Computed values

CuZn6Al2 (space group C2/m) by DFT (r2SCAN) -> Re ε_r at 633 nm wavelength -21, imaginary dielectric function ε_2(633 nm) 39
PdBi2 (space group I4/mmm) by r²SCAN+rVV10 -> Re ε_r at 633 nm wavelength -5.2, imaginary dielectric function ε_2(633 nm) 27
SrLaPt (space group P4/mmm) by DFT (r2SCAN) -> Re ε_r at 633 nm wavelength -7.2, imaginary dielectric function ε_2(633 nm) 15
Pd2PtSb (space group P4/mmm) by DFT (r2SCAN) -> Re ε_r at 633 nm wavelength 4.3, imaginary dielectric function ε_2(633 nm) 41
Y2Ir2In3 (space group C2/m) by DFT (r2SCAN) -> Re ε_r at 633 nm wavelength 1.9, imaginary dielectric function ε_2(633 nm) 14
Ba3HfIr2O9 (space group P63/mmc) by DFT (r2SCAN) -> Re ε_r at 633 nm wavelength 8.5, imaginary dielectric function ε_2(633 nm) 3.0
Co2RuIr (space group I-4m2) by DFT (r2SCAN) -> Re ε_r at 633 nm wavelength -3.0, imaginary dielectric function ε_2(633 nm) 39
GeTe2 (space group Ibam) by r²SCAN+rVV10 -> Re ε_r at 633 nm wavelength 10, imaginary dielectric function ε_2(633 nm) 7.3
Ag2Au4Zn9 (space group P-3m1) by DFT (r2SCAN) -> Re ε_r at 633 nm wavelength -19, imaginary dielectric function ε_2(633 nm) 23
Ni3Pd (space group I4/mmm) by DFT (r2SCAN) -> Re ε_r at 633 nm wavelength -16, imaginary dielectric function ε_2(633 nm) 23
TbNiB4 (space group I4/mmm) by DFT (r2SCAN) -> Re ε_r at 633 nm wavelength 0.95, imaginary dielectric function ε_2(633 nm) 17
Y2Ir2Al (space group C2/c) by DFT (r2SCAN) -> Re ε_r at 633 nm wavelength -0.42, imaginary dielectric function ε_2(633 nm) 16
Y2Ag4Al3 (space group Fmmm) by DFT (r2SCAN) -> Re ε_r at 633 nm wavelength -0.86, imaginary dielectric function ε_2(633 nm) 20
Cu4AuAl (space group C2/m) by DFT (r2SCAN) -> Re ε_r at 633 nm wavelength -13, imaginary dielectric function ε_2(633 nm) 6.1
Pd4GaBi (space group Pmna) by DFT (r2SCAN) -> Re ε_r at 633 nm wavelength -5.5, imaginary dielectric function ε_2(633 nm) 18
Ti3V3N (space group Fd-3m) by DFT (r2SCAN) -> Re ε_r at 633 nm wavelength 2.5, imaginary dielectric function ε_2(633 nm) 32